* (101) surface of α-cristobalite SiO2 with 4.9 Q³ silanols/nm², band of the antisymmetric Si-Cl stretch of Cl bonded to Si (3 modes per cell) at the reacting site after the step O-SiMe3* + Si2Cl6 → O-Si(SiCl3)Cl2* + SiMe3Cl (earlier: SiMe3(NMe2) binds at O-H and loses NMe2 as HNMe2; SiCl3 = trichlorosilyl), 1.6 nm² per periodic cell: r2SCAN+rVV10 (remark: the product may have lower forms) mean bond length ⟨r⟩ of the stretching bonds 2.036 Å, k_∥ (Cartesian, interatomic, along the bond) 15.6 eV/Å²